According to r2SCAN with semicore states, an O atom (bonded to 3 Ga at 1.86 to 1.89 Å) in amorphous-phase Ga2O3 (quenched sample no. 8, free of defects) (remark: such values missed their lab check; a learned potential made the glass) has an electric quadrupole coupling constant C_Q of the O-17 nucleus of 5.73 MHz.
At the r2SCAN with HSE06 band edges level, Ni in an interstitial position (Ni_{i}) in cubic Sc2O3 (using elemental reference phases for the atomic chemical potentials) (remark: a lower state may be missing; not checked against measurements) shows a defect formation energy E^f for a mid-gap Fermi level of 2.59 eV and a defect charge state q (EF at midgap) of 2 e.
At the LAK on r2SCAN geometries level, an H atom (neighbours In at 1.90 Å (which has 5 O), In at 1.94 Å (5 O); nearest O at 2.50 and 2.58 Å) at an O vacancy holding one H (charge +1; as H on metal; the missing O was bonded to 2 In and 2 Zn; nearest metals Zn at 1.9 Å, In at 2.0 Å, Zn at 2.3 Å, In at 2.4 Å and Zn at 3.3 Å) in amorphous InZnO_x (In/Zn = 1/2) (remark: such values missed their lab check, which had only other elements; a learned potential made the glass) shows a ²H C_Q of 0.066 MHz and an asymmetry parameter of the nuclear quadrupole interaction of 0.10.
At the r²SCAN level, S at the coincidence interface of Mo(110) with N-terminated wurtzite AlN(000-1) (most stable site, one solute atom per 0.84 nm², matched at 6:5 surface cells, rotated by 19.5°, AlN strained by 1.4% and -0.6%) (remark: an idealized interface, with no sites tried inside the AlN) shows a nearest Mo neighbour distance from the S solute of 2.40 Å, a nearest Al neighbour distance from the S solute of 2.92 Å, a nearest N neighbour distance from the S solute of 2.93 Å, a Bader charge on the S solute atom of -1.04 e and a site volume of the S solute from Voronoi tessellation of 14.5 Å^3.
According to B3LYP-D4/C-PCM, the first transition state in the aqueous oxidation of the Ge-Ge bond of Ge(OH)2F-GeH3 (a cluster model of germanium) by peracetic acid (3 further explicit waters, etchant at 1 mol/L, multistep oxidation; at this point: Ge-O forms and 2 H transfers) has an internuclear distance of the scissile Ge–Ge bond to the leaving group of 2.438 Å, an abs(ν_imag) of 271 cm⁻¹, a Ge···O distance for the bond being formed of 2.282 Å and an entering group–reaction centre–leaving group angle of 82 degrees.
According to DD-PBE0 on HSE06 geometries, a Ga substitutional on Zr (Ga_{Zr}) in baddeleyite (ZrO2) (charge 0, spin 1/2, about C1 symmetry, nucleus: O with 1 Ga at 2.16 Å and 2 Zr at 2.28 to 2.29 Å, with the most spin) (remark: a lower, rearranged state exists) has an isotropic ¹⁷O hyperfine constant A_iso of -44.5 MHz, an anisotropic ¹⁷O hyperfine coupling constant b (A∥ = a + 2b) of -127 MHz, a ¹⁷O NQCC of -14.3 MHz and a net unpaired spin inside the atomic Voronoi polyhedron of 0.873 electrons.
According to r2SCAN-D4//ωB97X-D3(BJ), gaseous NbCl4(OiPr) (name: tetrachloro(isopropoxo)niobium) (remark: not checked against measurements; the ion is at best metastable) has an adiabatic ionisation energy of 9.34 eV.
At the r2SCAN+rVV10 level, the reaction SnH3* + H* → SnH2* + H2(g) (elimination from an adsorbed fragment; the group's H leaves with the other site's H) at the two atoms of one dimer (Ge-SnH3 and Ge-H) on otherwise H-passivated Ge(001)-2×1 surface (2.56 nm² slab cell) shows a transition-state interatomic distance of the H–H bond made in the reaction of 0.78 Å, a transition-state interatomic distance of the Sn–H bond broken in the reaction of 2.33 Å, a transition-state interatomic distance of the Ge–H bond broken in the reaction of 2.53 Å and a lower bound on the TS imaginary frequency of 192 cm⁻¹.